When the S_Rh defect in Rh (rhodium metal) [Fm-3m] is calculated with PBEsol (remark: not checked against measurements), the defect formation energy relative to the lowest-energy S site is 0.00 eV. We ran r2SCAN on the Sᵢ defect in Mo (molybdenum) [Im-3m] (remark: not checked against measurements; may not be converged with the cell's size) and found that its defect formation energy relative to the lowest-energy S site is 2.46 eV.